DFT results

Formula, Symmetry, Case, Theory, Substitutional energy [eV]
indium monosulfide (InS), "Pnnm, orthorhombic", "Si substitutional on S, 1 in 16", DFT (r2SCAN), 3.0